Computed values

- cesium lead fluoride (Cs2PbF6) in Fm-3m, at 1 GPa: PBE mean electron effective mass 1.12 m_e
- Al8Se5S3 in P3m1: LDA mean electron effective mass 0.66 m_e
- Rb2HfF6 in P-3m1: PBE mean electron effective mass 0.54 m_e
- lithium copper sulfide (LiCuS) in P63/mmc: PBE mean electron effective mass 0.16 m_e
- yttrium aluminum oxide (YAlO3) in R32: PBEsol mean electron effective mass 0.48 m_e
- Pb2HfSnO6 in P4/mmm, on the lattice of Pb2TiSnO6: r2SCAN+rVV10 (remark: doubtful) mean electron effective mass 0.28 m_e
- tantalum niobium oxide (TaNbO5) in I4mm: PBE mean electron effective mass 0.40 m_e
- Pb8Cd2S5Te5 in Cm, +1% uniaxial strain along [100]: PBE mean electron effective mass 0.27 m_e
- Br3CsI3RbTi in C2: rSCAN (remark: doubtful) mean electron effective mass 1.54 m_e
- BeCd3S2Se2 in P3m1, +1% biaxial strain in the (11-20) plane: PW91 mean electron effective mass 0.13 m_e
- tungsten molybdenum oxide (WMoO6) in P4cc, +1% biaxial strain in the (001) plane, other dimensions held: PBE (remark: doubtful: the result may have an error that comes from the set-up or the analysis) mean electron effective mass 0.23 m_e
- fluorite CaF2: r2SCAN+D3(BJ) mean electron effective mass 0.56 m_e
- In2TeSe in R3m, at 4 GPa: PBE+D3(BJ) (remark: doubtful: the gap is so narrow that the bands may be inverted) mean electron effective mass 0.06 m_e
- magnesium zinc oxide (Mg3ZnO4) in C2/m: PBE mean electron effective mass 0.31 m_e
- Li3PS2Se2 in Fmm2, -3% uniaxial strain along [001]: PBE mean electron effective mass 0.62 m_e
- Ga2SSe in P63mc, -1% uniaxial strain along [1-100]: PBEsol+D3 mean electron effective mass 0.42 m_e
- GeBiSb3S7 in P3m1: PBE mean electron effective mass 0.23 m_e
- Ge2N4Sn in Imma, +2% biaxial strain in the (001) plane, other dimensions held: PBE mean electron effective mass 0.12 m_e
- beryllium zinc cadmium oxide (Be2ZnCd3O6) in P1: PBEsol mean electron effective mass 0.18 m_e
- silver tantalum niobium oxide (Ag2TaNbO6) in Amm2: PBEsol mean electron effective mass 0.79 m_e
- gallium scandium aluminum nitride (Ga4ScAlN6) in Cm, -1.2% uniaxial strain along [001]: PBE mean electron effective mass 0.21 m_e
- GeBi3InSe7 in P3m1: rVV10 (remark: doubtful) mean electron effective mass 0.16 m_e
- Ag2GaAlS4 in I-4: PBE mean electron effective mass 0.19 m_e
- gallium aluminum phosphide (GaAl4P5) in Imm2: LDA (remark: doubtful) mean electron effective mass 0.32 m_e
- SrCaSn2O6 in Fm-3m: PBEsol mean electron effective mass 0.21 m_e
- hafnium zirconium sulfide (HfZrS4) in P-3m1, -2.4% uniaxial strain along [1-100], other dimensions held: PBE+D3(BJ) mean electron effective mass 0.49 m_e
- GaIn3SSe3, 2D slab: revPBE+D3(BJ) mean electron effective mass 0.20 m_e
- Y2Sc2GaN5 in Cm: LAK mean electron effective mass 0.37 m_e
- lithium bismuth selenide (LiBiSe2) in P4mm: r²SCAN (remark: doubtful) mean electron effective mass 0.15 m_e
- Ge3N8Si3 in Cc, +3% biaxial strain in the (001) plane: PBE+D3(BJ) mean electron effective mass 0.38 m_e
- cubic LaAlO3 in Pm-3m, +3% biaxial strain in the (111) plane: PBE mean electron effective mass 0.61 m_e
- alpha-quartz GeO2 in P3221, -1% biaxial strain in the (10-10) plane: PBE mean electron effective mass 0.42 m_e